We ran r²SCAN+rVV10 on a vacuum-separated ZrO2 (101) slab containing 5 cation planes and constructed from the tetragonal structure (space group P42/nmc) (Miller indices based on a 3.6 × 3.6 × 5.2 Å unit cell, each surface carrying 4 extra O in peroxide form per 45 Å² cell) (remark: the same calculation in HSE06 missed its lab check; the k-mesh can miss a band edge) and found that its bulk-referenced IP of the surface with the higher vacuum energy is 8.03 eV and its IP (bulk VBM, lower-vacuum-level side) is 7.89 eV.
When a vacuum-separated HfO2 (112) slab containing 8 cation planes and constructed from the tetragonal structure (space group P42/nmc) (planes indexed in a 3.6 × 3.6 × 5.2 Å lattice, strained by +1.5% along both in-plane axes, bare surfaces) is calculated with r²SCAN+rVV10 (remark: not checked against measurements; it may have no barrier to the lower form; only metastable; the k-mesh can miss a band edge), the ionization potential (IP) at the face with the higher vacuum level is 6.37 eV, the ionisation energy on the lower-vacuum-level side is 5.57 eV, the depth of the conduction band minimum below the higher of the two surface vacuum levels is 2.44 eV, the electron affinity (E_vac − EC), lower-E_vac surface is 1.64 eV and the theoretical band gap (counting any surface states) is 3.93 eV.
When a free-standing (011) slab of monoclinic (P21/c) Hf0.5Zr0.5O2 with 6 cation layers (plane-by-plane Hf/Zr ordering, uncovered surfaces) is calculated with r²SCAN+rVV10 (remark: not checked against measurements; the k-mesh can miss a band edge), the mean ionization potential (IP) of the top and bottom surfaces is 6.29 eV, the depth of the conduction band minimum below the vacuum level, averaged over both faces is 2.09 eV and the theoretical band gap (counting any surface states) is 4.21 eV.